{"compound": "rhombohedral In2AlGaS6", "space_group": "R3, rhombohedral", "method": "DFT-PBE", "remark": "doubtful: it includes the strain energy of another functional's geometry", "ΔE_mix vs. R3c InGaS3 and R3c InAlS3 [meV per atom]": 1.100}